DFT results

Within r²SCAN, CdSnGeO5 [C2/c, No. 15] is found to have a me* along b of 0.26 m0, a me* (14° from [101]) of 0.27 m0 and a me* (9° from [10−1]) of 0.30 m0.

Within r2SCAN+rVV10, CsYSiS4 [P21, No. 4] is found to have a valence-band separation Ev1 − Ev2 of 0.01 eV.

nickel cobalt sulfide (NiCo8S8) [Fm-3m, No. 225] was studied in r²SCAN, where its mean net atomic charge of Ni from Bader analysis equals 0.62 e, its mean net atomic charge of Co from Bader analysis equals 0.52 e and its mean net atomic charge of S from Bader analysis equals -0.60 e.

Within r²SCAN, La2Au3InGa4 [P-4m2] is found to have a bulk modulus B0 of 94 GPa.